First-principles data

| Crystal | Symmetry | Method | Shortest P nearest-neighbour distance [Å] | Longest P bond length in the first coordination shell [Å] |
|---|---|---|---|---|
| BaEuNi4P4 | C2/m | GGA-PBEsol | 2.191 | 2.282 |